Calculated properties

Task: estimate the CCSD(T)//ωB97X-D3(BJ) result for the gas-phase electron-impact dissociative ionization e + TiCl2I → TiClI⁺ + Cl + 2e (remark: not checked against measurements).
Answer: thermochemical threshold energy at 0 K 12.43 eV

Task: estimate the optB88-vdW//rev-vdW-DF2 result for the reaction RuCp2* + H* → Ru(Cp)* + CpH* on Ru(10-15) (remark: the same calculation in rev-vdW-DF2 missed its lab check; only an estimate, as no saddle converged).
Answer: activation barrier from the separately adsorbed reactants 1.41 eV

Q: What does DD-r2SCAN give for B incorporated on the Ge sublattice complexed with a vacancy on the Si sublattice (BGe–VSi) in zinc blende Si0.5Ge0.5 (atomically ordered alloy, net magnetization 1 μB/cell (q = 0), 2 μB/cell (q = -1)) (remark: the spin is unsure; such values missed their lab check)?
A: The relaxation energy (charge 0, from the geometry of charge -1) is 0.10 eV, the Huang Rhys factor (charge 0, from the geometry of charge -1) is 10, the effective phonon energy (charge 0, along the 0/-1 configuration coordinate) is 10 meV, the relaxation energy (charge -1, from the geometry of charge 0) is 0.13 eV, the Huang Rhys factor (charge -1, from the geometry of charge 0) is 12 and the effective phonon energy (charge -1, along the 0/-1 configuration coordinate) is 11 meV.

Task: estimate the HSE06 on r2SCAN geometries result for an O atom (bonded to 2 In and 2 Zn; 3.40 Å from the defect) at interstitial H (charge +1; as a hydroxyl; nearest metals Zn at 2.3 Å, Zn at 2.6 Å, Zn at 2.7 Å, In at 2.8 Å and In at 2.8 Å) in amorphous In-Ga-Zn oxide (In:Ga:Zn = 4:2:3) (remark: such values missed their lab check; a learned potential made the glass; the sign means little, as η is near 1).
Answer: quadrupole coupling C_Q of ¹⁷O 3.04 MHz

Task: estimate the harmonic transition-state theory on r2SCAN+rVV10//rev-vdW-DF2 result for Ta(NH2)F3_ads → Ta(HF)(NH)F2_ads on TaN(10-11) (ε phase, N surface termination) (remark: the same calculation in rev-vdW-DF2 missed its lab check on barriers).
Answer: log10 of the forward rate constant in s⁻¹ (200 °C) -8.4, log10 of the forward rate constant in s⁻¹ (300 °C) -4.4, log10 of the forward rate constant in s⁻¹ (400 °C) -1.5 and log10 of the backward rate constant in s⁻¹ (300 °C) 7.2

Task: estimate the RPBE on rescaled r2SCAN geometries result for the defect pair of titanium and off-center sulfur, each replacing one aluminum atom, in Al in Fm-3m (separated by 4.44 Å, their lattice sites by 4.88 Å, 2 host atoms adjacent to both, 5 Al around S, 108-site supercell) (remark: the same calculation in r2SCAN missed its lab check on indium's pairs in Cu and Ag; takes r2SCAN's k-mesh correction, which is too large for this functional; may include binding to the vacancy beside S; the interaction reaches far, so further shells and periodic images may matter).
Answer: binding energy (positive if they attract) 0.135 eV

Task: estimate the r2SCAN on r2SCAN+rVV10 geometries result for an S atom (bonded to H and C, and to Hf of the surface; donating an H bond to O) of intact adsorbed EtSH on bare monoclinic-phase HfO2 (001) substrate (surface coverage 0.95 nm⁻²) (remark: the surface is metastable, as it has a lower form; at best metastable, as a reacted form is lower).
Answer: Bader charge of S (ground state) -0.18 e, Bader charge of S (with the core hole, counting its charge) -0.16 e and adsorbate's gain of Bader electrons with the core hole (which overstates the charge transfer) 0.25

Task: estimate the ωB97M-V//ωB97X-D3(BJ) result for gaseous Mo(PH3) (name: (phosphine)molybdenum) (remark: not checked against measurements; a species has a lower, rearranged form; the ion is at best metastable).
Answer: adiabatic electron affinity 0.39 eV

Q: What does PBEsol give for a single Mo adatom on Cu(100) with Zn in a quarter of its top layer (remark: not checked against measurements; the added element's arrangement is assumed)?
A: The hopping diffusion barrier in the easiest direction is 0.645 eV and the barrier for exchange with a surface atom is 0.578 eV.

Q: What does HSE06 give for Br substituting for S in free-standing monolayer 1T-HfS2?
A: The most stable charge with Fermi level in mid gap is 1 e, the highest stable charge is 1 e and the lowest stable charge is 0.00 e.

Q: What does PBE0-D3(BJ)/SMD//B3LYP-D4 with 12 explicit outer waters give for complex formation in aqueous solution according to [Cu(H2O)4]⁺ + C3H10N2 ⇄ [Cu(C3H10N2)(H2O)]⁺ + 3 H2O (ligand, in any protonation state: 1,3-diaminopropane) (remark: the same calculation in ωB97M-V/SMD missed its lab check; the method's mean absolute error on like measurements is 2.2 log units)?
A: The log10 of the binding constant at 25 °C is 8.7.

Q: What does transition-state theory on ωB97M-V//r2SCAN+rVV10 give for the reaction N-[C2H6ClSi]* + Ru(EtCp)2 → N-Ru(EtCp)* + [C2H6ClSi]EtCp (Ru(EtCp)2 = bis(ethylcyclopentadienyl)ruthenium) at a full inhibitor layer of dichlorodimethylsilane (bound by SiMe2Cl2 + H* → SiC2H6Cl* + HCl; 2.6 per nm²) on amorphous Si3N4, surface groups: 4.3 NH2/nm² + 4.3 NH/nm² (1.16 nm² supercell, gas pressure 10 Pa) (remark: not checked against measurements; from a constrained structure, not a true saddle; its edge-sharing tetrahedra may be unusually reactive; one patch of a glass that a learned potential made; the final products' energy is unknown; the slab has a lower form; with estimated vibrations)?
A: The log10 of the net rate per site in s⁻¹, ignoring competing reactions (150 °C) is -65.1, the log10 of the net rate per site in s⁻¹, ignoring competing reactions (250 °C) is -53.0 and the log10 of the net rate per site in s⁻¹, ignoring competing reactions (350 °C) is -44.7.

Q: What does HSE06 on r2SCAN+rVV10 geometries give for polar orthorhombic (Pca21) Hf0.5Zr0.5O2 with Gd on 6.25% of the cation sites and compensating vacancies on 1.56% of the O sites (stress-free, one quasi-random Hf15Zr15Gd2O63 cell, lowest unconstrained path found for polarization reversal in 32 formula units) (remark: 4f levels left out)?
A: The calculated band gap (at the transition state) is 5.3 eV.

Task: estimate the r2SCAN on HSE06 geometries result for B incorporated on the C sublattice (BC) in 3C-SiC in F-43m (3C polytype, charge 0, spin 1/2, about C1 symmetry, nucleus: C with 4 Si at 1.88 to 1.91 Å, 3.04 Å from the atom with the most spin).
Answer: net spin on the atom (in its Voronoi cell) 0.055 electrons

Q: What does HSE06-D3(BJ)//r2SCAN+rVV10 give for the reaction Si2H6(g) → Si2H5* + H* (dissociative adsorption) at the two atoms of one dimer (bare Si and bare Si) on otherwise Br-covered Si(001)-2×1 (2.36 nm² cell) (remark: not checked against measurements)?
A: The adsorption energy before reaction (negative if bound) is -0.79 eV and the reaction energy (from the separated reactants to the product) is -2.58 eV.

Q: What does a mean-field microkinetic model on r2SCAN+rVV10//rev-vdW-DF2 (worse than guessing on published processes) give for thermally activated (plasma-free) ALD of Mo3Si on Mo3Si(110) with Si termination, half-cycles in the order MoI4, Si3H8 (doses: 10 Pa for 2 s then 100 Pa for 10 s, with 5 s purges) (remark: this model missed its lab check; growth from the precursor alone may be false; some by-products' volatility is assumed; no growth of Mo3Si; that may be false, as this functional puts deposition too far uphill)?
A: The net Mo growth per cycle (100 °C) is 0.016 atoms/nm² and the net Si growth per cycle (100 °C) is 0.032 atoms/nm².

Q: What does HSE06 (relaxed in HSE06) give for H_i defect in amorphous In-Ga-Zn oxide, cation ratio In:Ga:Zn = 2:1:2 (simulation cell of 161 atoms, sample ID 7) (remark: a learned potential made the glass; not checked against measurements; the RPA puts such levels lower in energy)?
A: The transition level below conduction band (+1/-1, between each charge's most stable site, counting only the hydride at -1) is -1.04 eV and the transition level below conduction band (+1/-1, between each charge's most stable site) is -0.53 eV.

Q: What does B3LYP-D4/C-PCM give for aqueous Si-N scission of SiF3-N(SiH3)2 (SiN cluster model) by 2 HF (3 additional explicit water molecules, 1 M preassociated etchant, associative pathway) (remark: this method missed its lab check; ωB97M-V's Si-N barriers are far below those from measured etch rates)?
A: The Gibbs energy rise at 25 °C (between the two points that set ωB97M-V's barrier) is 42.6 kJ/mol.

Task: estimate the PBEsol + Boltzmann transport with a constant mean free path result for MgZn2-type CsNa2 (cell and coordinates from the r²SCAN meta-GGA) (remark: the same calculation in r2SCAN missed its lab check).
Answer: ordinary weak-field Hall coefficient at 295 K (negative if electron-like) (field along a) -11.6 ×10⁻¹⁰ m³/C, ordinary weak-field Hall coefficient at 295 K (negative if electron-like) (field along c) -0.220 ×10⁻¹⁰ m³/C and ordinary weak-field Hall coefficient at 295 K (negative if electron-like) (averaged over directions) -7.80 ×10⁻¹⁰ m³/C

Q: What does RPBE on rescaled r2SCAN geometries give for an isolated [010] wire in vacuum, 0.46 nm in diameter, of PtSi in Pnma (Pt2Si2 per period, 4 atoms in total) (remark: the relaxation wasn't fully converged; functionals differ widely on its moments; its moments gain little, and may vanish with more k-points)?
A: The density of states at the Fermi level is 0.929 states/(eV atom).

Q: What does ωB97M-V without VV10//ωB97X-D3(BJ) give for gaseous BF3(SMe2) (name: (dimethyl sulfide)trifluoroboron)?
A: The dipole moment is 5.22 D.

Q: What does r2SCAN+rVV10 give for Re on Mo's site beside O on S's site in free-standing monolayer 2H-MoS2 (remark: not checked against measurements)?
A: The formation energy when neutral (from hcp Re, O2 gas, bcc Mo and α-S) is 0.71 eV.

Q: What does ωB97M-V/C-PCM//B3LYP-D4 give for aqueous acid attack by H3O⁺ on cluster-modeled SiO2 (Si(OSiH3)F2-OSiH3) with hydrolytic Si-O bond rupture (3 additional explicit water molecules, 1 M etchant, associative mechanism) (remark: this method missed its lab check; the change with temperature is unreliable; probably too high, as the hydronium must stay beside the bond)?
A: The log10 of the Eyring rate per bond in s⁻¹ (80 °C, 1 mol/L of etchant) is -2.3 and the log10 of the Eyring rate per bond in s⁻¹ (160 °C, 1 mol/L of etchant) is -1.6.

Q: What does r2SCAN on r2SCAN+rVV10 geometries give for a surface Ir atom (bonded to 9 Ir, and to 2 C of the adsorbate; 0.2 Å above the adsorbate-free surface's top heavy atom; one of 2 alike) beside the adsorbed product of the step RuCp2 → Ru(C5H5)* + C5H5* on bare Ir(111) (coverage 0.98 per nm²) (remark: the product may have lower forms)?
A: The Bader charge of Ir (ground state) is 0.06 e and the Bader charge of Ir (with the core hole, counting its charge) is -0.10 e.

Task: estimate the scalar-relativistic Hartree-Fock result for an isolated Co⁰–Se⁰ atom pair (lowest electronic state found, relative to the separated-atom limit) (remark: not checked against measurements).
Answer: interaction energy (1.2 Å apart) 42.79 eV, interaction energy (1.3 Å apart) 27.42 eV, interaction energy (1.4 Å apart) 17.55 eV, interaction energy (1.5 Å apart) 11.08 eV, interaction energy (1.6 Å apart) 6.791 eV and interaction energy (1.8 Å apart) 2.089 eV

Task: estimate the HSE06 on r2SCAN geometries result for a Ga atom (neighbours O at 1.81, 1.81 and 1.91 Å; H at 1.60 Å; nearest metal Zn at 2.72 Å; 1.6 Å from the defect) at an O vacancy holding two H (charge 0; as two H on metals; the missing O was bonded to 1 In, 2 Ga and 1 Zn; nearest metals Ga at 1.8 Å, Ga at 2.1 Å, In at 2.1 Å, Zn at 2.6 Å and Zn at 3.6 Å) in amorphous In-Ga-Zn-O (In:Ga:Zn = 1:2:1) (remark: such values missed their lab check; a learned potential made the glass; the sign means little, as η is near 1).
Answer: quadrupole coupling C_Q of ⁷¹Ga -20.5 MHz and field-gradient asymmetry η 0.92

Task: estimate the HSE06 on r2SCAN geometries result for an O atom (of a hydroxyl; neighbours Zn at 1.99 Å (which has 4 O), Zn at 2.08 Å (4 O), In at 2.35 Å (6 O); H at 0.971 Å; 0.97 Å from the defect) at interstitial H (charge -1; as a hydroxyl; nearest metals Zn at 2.4 Å, Zn at 2.5 Å, In at 2.7 Å, Zn at 2.9 Å and Zn at 3.3 Å) in amorphous In-Ga-Zn-O (In:Ga:Zn = 5:1:6) (remark: such values missed their lab check; a learned potential made the glass; it may ionize in a larger cell; metals trap two of the electrons, and in HSE06 such forms are almost never as stable as charge +1).
Answer: quadrupole coupling C_Q of ¹⁷O -6.21 MHz and field-gradient asymmetry η 0.09

Q: What does HSE06 give for LaAuGe in P6_3mc (cell and coordinates from the r²SCAN meta-GGA)?
A: The mean Fermi velocity is 4.98 ×10⁵ m/s.

Q: What does rev-vdW-DF2 give for an ordered monolayer of the phosphonic acid C18H39O3P (R-PO(OH)2 → RPO3* + H2, R = octadecyl) on pristine (110) facet of Mo (remark: this kind of calculation missed its lab check)?
A: The packing density with the lowest energy per molecule (out of 3.58, 4.09 and 4.77) is 3.58 molecules/nm².

Q: What does ωB97M-V//ωB97X-D3(BJ) give for the gas-phase ligand exchange Mo(CH2CHCH2)Cp(CO)2 + AlCl3 → Mo(CH2CHCH2)Cl(CO)2 + AlCpCl2 (remark: not checked against measurements)?
A: The reaction enthalpy at 298 K is 171.4 kJ/mol, the Gibbs energy of reaction at 100 °C and 1 bar is 156.5 kJ/mol, the Gibbs energy of reaction at 200 °C and 1 bar is 152.7 kJ/mol, the Gibbs energy of reaction at 300 °C and 1 bar is 148.9 kJ/mol and the Gibbs energy of reaction at 400 °C and 1 bar is 145.2 kJ/mol.

Task: estimate the transition-state theory on ωB97M-V//r2SCAN+rVV10 with a CCSD(T) cluster correction result for the reaction O-H* + O-MoOCl3* → (O)2MoOCl2* + HCl (later ligand exchange; following O-H* + MoOCl4 → O-MoOCl3* + HCl; the grafted Mo is bonded to one O and one OH of the surface) on OH-covered a-SiO2 with 4.1 OH nm⁻² (1.45 nm² surface cell) (remark: r2SCAN+rVV10 missed its lab check on barriers; one patch of a glass that a learned potential made).
Answer: log10 of the rate constant of crossing the barrier in s⁻¹ (100 °C) -2.7, log10 of the rate constant of crossing the barrier in s⁻¹ (200 °C) 0.5, log10 of the rate constant of crossing the barrier in s⁻¹ (300 °C) 2.6 and log10 of the rate constant of crossing the barrier in s⁻¹ (400 °C) 4.0

Q: What does CCSD(T)//ωB97X-D3(BJ) give for the gas-phase electron-impact dissociative ionization NbS2 + e⁻ → S⁺ + NbS + 2e⁻ (remark: not checked against measurements; a large triples correction)?
A: The thermochemical threshold energy at 0 K is 15.32 eV.